First-principles data

2H-gallium antimonide was studied in HSE06+D3, where its ΔHf equals -0.17 eV/atom. In experiments on GaSb (F-43m), the formation enthalpy is -9.9 kcal/mol (298 K).
La2YbS4 (I-42d) was studied in DFT (r2SCAN), where its ΔHf equals -2.49 eV/atom.